{"compound": "β-cristobalite AlPO₄", "method": "DD-RSH-CAM", "calculated bandgap [eV]": 11.09, "experimental value": "AlPO4 (phase not stated): optical gap 8.1 eV"}
{"compound": "InMnZn₂CuO₅", "space_group": "R3m, rhombohedral", "method": "r2SCAN+U", "shear modulus G [GPa]": 36, "E-modulus [GPa]": 99}
{"compound": "PtMn₂N", "space_group": "P6₃/mmc, hexagonal", "method": "r2SCAN meta-GGA", "maximum on-site magnetic moment [μB]": 3.34, "saturation magnetisation μ_0M_s [T]": 0.00, "magnitude of the spin polarization at the Fermi level [%]": 0.00, "energy gain of the FM state over the most stable alternative spin configuration [meV per magnetic atom]": -253.6}
{"compound": "Fe₂MgO₄", "space_group": "I4̄3d, cubic", "method": "r2SCAN meta-GGA", "net magnetization [μ_B/atom]": 0.00, "experimental value": "Fe2MgO4 (spinel, Fd-3m): saturation moment per atom 0.157 μB (extrapolated to 0 K)"}